At the PBEsol level, K5Pd7Sc5Te19 [P3m1] shows a density of 6.08 g/cm³, an energy above competing phases of 43 meV/atom and a states at Fermi level of 0.31 per eV per atom.
At the r2SCAN level, PdY8Sr3F32 [Cm] shows a volume of 13.7 Å³/atom.
At the r²SCAN+rVV10 level, SrNa2TeI2 [Ibam] shows a volume of 34.6 Å³/atom.
According to r²SCAN+rVV10, CO2 [R-3m] has a theoretical least direct gap of 8.18 eV.
At the r²SCAN+rVV10 level, MgBiSrSbO6 [R3] shows a shear modulus of 72 GPa and a Young's modulus of 180 GPa.
At the r²SCAN+U+rVV10 level, VMgO2 [R-3m] shows a density of 4.65 g/cm³ and an energy above competing phases of -4 meV/atom.
According to r²SCAN, against HSE06's band edges, interstitial Au in Y2MgGeO6 [P21/c] has a defect's donor level, below the conduction-band bottom of 1.99 eV, a defect's acceptor level, above the valence-band top of 4.72 eV and a defect's deepest level, from the nearer band edge of 1.99 eV.
At the HSE06+D3 level, BiCuF8 [C2/m] shows a volume of 13.7 Å³/atom.